First-principles data

crystal  space group  system  method  remark  result
monoclinic HfO2(-111) hydroxylated to 2.3 bridged and 2.3 terminal OH groups/nm²  -  C atom (bonded to 2 H, O and C; one of 3 alike) of intact adsorbed (3-aminopropyl)triethoxysilane, coverage 0.76 per nm²  r2SCAN ΔSCF on r2SCAN+rVV10 geometries  its lab check passed, but had no case like this; partly dissociated, with a bond stretched by over 18%; a bond of the surface opens  C 1s BE (vs. E_vac of the adsorbate-free surface, one-point calibration to experiment) 291.28 eV
gaseous Mo(cod)  -  name: (1,5-cyclooctadiene)molybdenum  ωB97M-V without VV10//ωB97X-D3(BJ)  -  dipole moment μ 3.19 D
the gas-phase reaction TiCl3(NMe2) → TiHCl3 + MeN=CH2  -  -  PBE0-D3(BJ)  -  modulus of the imaginary harmonic frequency of the transition structure 278 1/cm; TS C-H bond distance (cleaving bond) 2.021 angstrom; TS Ti-N bond distance (cleaving bond) 2.221 angstrom; forming Ti-H bond length in the transition state 1.708 angstrom
Si nitride Si-N bond cleavage by F⁻ (Si(NHSiH3)(NH2)2-NHSiH3 cluster, water as solvent)  -  3 further explicit waters, etchant at 1 mol/L, associative path  ωB97M-V/SMD//B3LYP-D4  this method missed its lab check  Gibbs energy change ΔG for forming the prereaction complex from the separated reactants at 25 °C 25.0 kJ mol⁻¹; activation free energy from the separated reactants to the first transition state (Si–F bond formation) at 25 °C 53.3 kJ mol⁻¹; free energy of intermediate 1 (adduct) at 25 °C with respect to the separated reactants 43.5 kJ mol⁻¹; Gibbs free energy change from the separated reactants to the second intermediate, an adduct, at 25 °C 71.0 kJ mol⁻¹; ΔG(separated reactants → Si-N cleavage TS3) at 25 °C 79.9 kJ mol⁻¹; product-complex free energy at 25 °C, referenced to the free reactants 14.1 kJ mol⁻¹
an intermediate of the gas-phase ligand exchange In(CH3)3 + Al(CH3)2Cl → In(CH3)2Cl + Al(CH3)3  -  singlet, with both the old and the new bonds  PW6B95-D3(BJ)//ωB97X-D3(BJ)  not checked against measurements  ΔH_298 with respect to the isolated reactants -83.6 kJ mol⁻¹
pentane-2,4-dionate on the Rh(111) surface  -  1.01 nm² cell, acac: acetylacetonate  r2SCAN+rVV10//rev-vdW-DF2  not checked against measurements; the slab's lower magnetic state isn't used  coverage-dependent average formation energy per adsorbate, θ = 1.0 nm⁻², relative to CH4, H2O and H2 in the gas phase 4.42 eV; coverage-dependent average formation energy per adsorbate, θ = 2.0 nm⁻², relative to CH4, H2O and H2 in the gas phase 4.32 eV; coverage-dependent average formation energy per adsorbate, θ = 3.0 nm⁻², relative to CH4, H2O and H2 in the gas phase 4.69 eV; coverage-dependent average formation energy per adsorbate, θ = 4.0 nm⁻², relative to CH4, H2O and H2 in the gas phase 5.19 eV; coverage-dependent average formation energy per adsorbate, θ = 5.0 nm⁻², relative to CH4, H2O and H2 in the gas phase 5.56 eV
amorphous InGaZnO4 surface at a coverage of 6.9 OH per nm²  -  C atom (in C2H5Zn; bonded to 2 H, C and Zn) of the adsorbed product of the step O-H* + ZnEt2 → O-ZnEt* + C2H6, coverage 0.86 per nm²  r2SCAN ΔSCF on r2SCAN+rVV10 geometries  not checked against measurements; one small patch, and a learned potential made the glass; the surface is metastable, as it has a lower form; the product may have lower forms  core-level C 1s binding-energy shift (relative to C bonded to 2 H, C and Zn in gaseous ZnEt2) -0.80 eV; initial-state part of the C 1s shift (relative to C bonded to 2 H, C and Zn in gaseous ZnEt2) 0.13 eV; final-state (screening) part of the C 1s shift (relative to C bonded to 2 H, C and Zn in gaseous ZnEt2) -0.93 eV
Al(CH3CH(CH2)CH3)(ads) on Al3Sc(111) terminated by a mixed Al/Sc layer  -  -  RPBE//rev-vdW-DF2  the same calculation in rev-vdW-DF2 missed its lab check  ΔE_f (vs. Al(s), CH4(g), H2(g)) 2.89 eV
amorphous multicomponent oxide with In, Ga and Zn cations in a mole ratio of 5:1:3  -  Zn atom (bonded to 3 O; to 4 O without the defect; 2.56 Å from the defect) at an O vacancy (charge +2; the missing O was bonded to 3 In and 1 Zn; nearest metals In at 2.3 Å, In at 2.3 Å, Zn at 2.6 Å, In at 2.6 Å and In at 3.7 Å)  r2SCAN  such values missed their lab check; a learned potential made the glass  ⁶⁷Zn quadrupole coupling C_Q (eQV_zz/h) 40.9 MHz; η_Q 0.77
Σ41 (443)[1-10] symmetric tilt grain boundary in bcc W  -  -  PBEsol  not checked against measurements  separation energy 5.24 J m⁻²
AlH2(CH3CH(CH3)O) adsorbed on Al-terminated γ-TiAl(110)  -  -  rev-vdW-DF2  this method missed its lab check on binding energies; some starts fell apart, so it may be short-lived  harmonic Gibbs free energy of adsorption at 10 Pa and 200 °C -0.94 eV; harmonic Gibbs free energy of adsorption at 10 Pa and 300 °C -0.65 eV; harmonic Gibbs free energy of adsorption at 10 Pa and 400 °C -0.36 eV
reaction HfOI2(g) + e⁻ → HfI2(g) + O⁻(g)  -  -  PBE0-D3(BJ)//ωB97X-D3(BJ)  not checked against measurements  thermochemical threshold at 0 K 6.00 eV
4H-SiC  P63mc  F on C's site, 4H polytype, hexagonal (h) C site, charge +1, F relaxed off the site, no free-carrier scattering, 1e20 defects/cm³  r2SCAN + T-matrix and Boltzmann transport  this method missed its lab check on dopants that give free carriers; the defect's scattering is probably a little low  κ_lat perpendicular to c at 300 K 172 W/mK; phonon thermal conductivity parallel to the c-axis at T = 300 K 148 W/mK
MgO  Fm-3m  P on O's site, charge +2, spin 1/2, about C2 symmetry, nucleus: O with 1 P at 1.74 Å and 4 Mg at 2.07 to 2.26 Å, 1.74 Å from the atom with the most spin  DD-PBE0 on HSE06 geometries  this charge is never the stable one  ¹⁷O isotropic hyperfine coupling constant -3.27 MHz; ¹⁷O axial hyperfine parameter b with A∥ = a + 2b -7.80 MHz; e²qQ/h for ¹⁷O -8.98 MHz; atomic spin population (Voronoi partitioning) 0.041 electrons
elementary step cyclo[C(CHCH)CCCHCHCH]* + O* -> cyclo[C(CHC)CCCHCHCH]* + OH* on the Mo(321) surface  -  -  rev-vdW-DF2  this method missed its lab check  activation barrier with respect to the separately adsorbed reactants 1.07 eV
biaxially strained (−3.0%) clean Ge(001)-(2×1)  -  reaction PH3(g) → PH2* + H* (dissociative adsorption) at the two atoms of one dimer (bare Ge and bare Ge), 2.41 nm² cell  RPBE//r2SCAN+rVV10  r2SCAN+rVV10 missed its lab check on barriers  ΔE‡ (from the adsorbed state) 0.93 eV; apparent barrier referenced to separated reactants 0.56 eV; reverse activation energy 1.32 eV